Calculated properties

When ordered In0.2Ga0.8P0.8Sb0.2 (Cm) is calculated with SevenNet-l3i5 (machine-learned potential), the formation enthalpy is -0.31 eV/atom.

We ran DFT-PBEsol on InHOSe (P21/m) and found that its formation enthalpy is -0.98 eV/atom.

We ran DFT (r2SCAN) on VCo5Al2 (R-3m) (remark: doubtful) and found that its formation enthalpy is -0.33 eV/atom.

When Mg2Cd5S5Se2 (Cm) is calculated with DFT (r2SCAN), the formation enthalpy is -1.02 eV/atom.